With PBEsol, we obtain for Al3Sb2As (space group Cm) an isotropic aggregate VP of 4.949 km/s, an isotropic aggregate VS of 2.777 km/s and a Debye temperature ΘD from the average sound velocity of 306.8 K.

Calculations on AgCa4 (space group I4/m) with r2SCAN yield a density ρ of 2.497 g/cm^3, a mean nearest-neighbour distance of 3.208 Å, a unit cell dimension a of 9.700 Å, a c-axis length of 3.791 Å and an average distance from the Ag site to its 8 nearest neighbors of 3.208 Å.